{"formula": "Hf4Ru3Ir", "sg": "I4/mmm", "case": "(100) surface, 4.6 Å film", "xc": "hybrid DFT (HSE06)", "remark": "doubtful: it includes the strain energy of another functional's geometry", "surface energy [J/m²]": 2.19}
{"formula": "BaPdNiGa(11-20) slab", "sg": "R3m", "case": "4.3 Å film", "xc": "DFT (PBEsol)", "surface energy [J/m²]": 1.03}
{"formula": "LaCN2F(100) slab", "sg": "Cmcm", "case": "5.8 Å film", "xc": "PET-MAD-S 1.6 (machine-learned potential)", "surface energy [J/m²]": 0.83}
{"formula": "SrTeO4", "sg": "P2/c", "case": "(010) surface, 12.1 Å film", "xc": "hybrid DFT (HSE06)", "surface energy [J/m²]": 0.40}
{"formula": "Cs2PoCl2Br4(101) slab", "sg": "I4/mmm", "case": "6.3 Å film", "xc": "DFT (PBEsol)", "surface energy [J/m²]": 0.06}
{"formula": "Hf2NiGe2(001) slab", "sg": "C2/m", "case": "8.5 Å film", "xc": "DFT-LDA", "remark": "doubtful: it includes the strain energy of another functional's geometry", "surface energy [J/m²]": 2.17}
{"formula": "Ti5Mn4Fe(101) slab", "sg": "P4/mmm", "case": "8.6 Å film", "xc": "DFT (PBEsol)", "surface energy [J/m²]": 2.72}
{"formula": "Y2Sc2AlN5(100) slab", "sg": "C2/m", "case": "14.1 Å film", "xc": "PET-OMAD-S (machine-learned potential)", "surface energy [J/m²]": 2.72}
{"formula": "Hg3STe2(010) slab", "sg": "Cmc21", "case": "7.7 Å film", "xc": "r2SCAN+D3(BJ)", "surface energy [J/m²]": 0.23}
{"formula": "NaAg4Cl5(100) slab", "sg": "I4/mmm", "case": "3.9 Å film", "xc": "vdW-DF-cx", "remark": "doubtful: it includes the strain energy of another functional's geometry", "surface energy [J/m²]": 0.48}
{"formula": "Ni2CuAl4", "sg": "Amm2", "case": "(010) surface, 4.1 Å film", "xc": "DFT (r2SCAN)", "surface energy [J/m²]": 2.07}
{"formula": "ZrNbSn(001) slab", "sg": "I4/mmm", "case": "15.4 Å film", "xc": "hybrid DFT (HSE06)", "remark": "doubtful: it includes the strain energy of another functional's geometry", "surface energy [J/m²]": 1.33}
{"formula": "TaNb4Mo5", "sg": "P4/mmm", "case": "(110) surface, 9.0 Å film", "xc": "HISS", "remark": "doubtful: it includes the strain energy of another functional's geometry", "surface energy [J/m²]": 3.02}
{"formula": "CoCrAs2", "sg": "Pmn21", "case": "(100) surface, 6.9 Å film", "xc": "hybrid DFT (HSE06)", "remark": "doubtful: it includes the strain energy of another functional's geometry", "surface energy [J/m²]": 1.31}
{"formula": "K3In2Br5(110) slab", "sg": "I4/mmm", "case": "13.0 Å film", "xc": "HSEsol", "remark": "doubtful: it includes the strain energy of another functional's geometry", "surface energy [J/m²]": 0.09}
{"formula": "MgNi2In(10-10) slab", "sg": "P63/mmc", "case": "3.7 Å film", "xc": "hybrid DFT (HSE06)", "remark": "doubtful: it includes the strain energy of another functional's geometry", "surface energy [J/m²]": 1.60}